Formula & Symmetry & Case & Method & Remark & Result \\
\hline
AlN(10$\bar{1}$0) fully covered with Al–NH$_{2}$ and N–H groups (one adsorbate per top-layer Al or N) & - & band of the N-H stretch of weakly hydrogen-bonded NH bonded to three Al (6 modes per cell), lateral cell size 0.9 nm² & DFT (PBEsol) & not checked against measurements & infrared band strength per cell for out-of-plane polarisation 140 km/mol \\
surface reaction cyclo[CH(O)CHCHCHCHCH](ads) → cyclo[CCH(O)CHCHCHCH](ads) + H(ads) on Ru(10$\bar{1}$1) & - & - & r²SCAN+rVV10//rev-vdW-DF2 & the same calculation in rev-vdW-DF2 missed its lab check & energy barrier for the surface reaction from the adsorbed initial state 0.73 eV \\
cubic RuAl & Pm$\bar{3}$m & shear plane (123), shear direction [$\bar{1}$$\bar{1}$1], remaining stresses zero & r2SCAN meta-GGA & past the first instability in r2SCAN & bond length d of the most stretched Ru–Ru pair at a shear strain of 21% 3.348 Å; bond length d of the most stretched Ru–Ru pair at a shear strain of 24.5% 3.412 Å; bond length d of the most stretched Ru–Ru pair at a shear strain of 26.2% 3.448 Å; bond length d of the most stretched Ru–Ru pair at a shear strain of 28% 3.489 Å \\
amorphous-phase InGaZnO$_{4}$ & - & O atom (neighbours Zn at 1.93 Å (which has 4 O), Ga at 1.95 Å (4 O), Zn at 2.11 Å (5 O), In at 2.22 Å (6 O); 3.79 Å from the defect) at interstitial H (charge -1; as H on metal; nearest metals Ga at 1.9 Å, In at 1.9 Å, Ga at 3.2 Å, Ga at 3.2 Å and Ga at 3.4 Å) & HSE06 on r²SCAN geometries & such values missed their lab check; a learned potential made the glass; usually not the lowest form at this charge; includes a lasting rearrangement of the glass & NQCC C_Q for ¹⁷O 1.96 MHz; EFG asymmetry parameter η 0.66 \\
zinc-blende-type ZnO alloyed with Mg at a cation fraction of 66.7% & - & σ = 0, single SQS configuration, Mg$_{32}$Zn$_{16}$O$_{48}$ & r²SCAN+rVV10 & - & cell volume normalised by the number of cation sites 23.49 Å³ \\
O vacancy in the vicinity of the a-HfO$_{2}$/a-La$_{2}$O$_{3}$ interface & - & 0.5 Å into the amorphous La2O3 from interface 1, total charge +1, reaction: H in the O vacancy → the vacancy + H on a nearby anion & r2SCAN meta-GGA & one path at one site in one model; may include a change elsewhere in the stack; a lower spin state wasn't relaxed; not checked against measurements & activation energy of the forward reaction 3.02 eV; back-reaction barrier, E$_{b}$,rev 0.46 eV; reaction energy (negative = exothermic) 2.55 eV \\
the gas-phase reaction BiH3 → BiH + H2 & - & - & ωB97M-V//PBE0-D3(BJ) & not checked against measurements; spin-orbit coupling is treated only roughly & molar enthalpy of reaction, Δ_rH_m, at 298 K 17.0 kJ/mol; ΔG$_{r}$ at 298 K and 1 bar -14 kJ/mol; ΔG$_{r}$ at 500 K and 1 bar -36 kJ/mol; ΔG$_{r}$ at 700 K and 1 bar -58 kJ/mol \\
In-Zn-O in the amorphous phase (In:Zn at. ratio 1:1) & - & Zn atom (bonded to 4 O at 1.91 to 1.99 Å), pristine, quenched model 4 & HSE06 on r²SCAN geometries & such values missed their lab check; a learned potential made the glass; the sign means little, as η is near 1 & ⁶⁷Zn NMR quadrupolar coupling parameter C_Q 11.1 MHz \\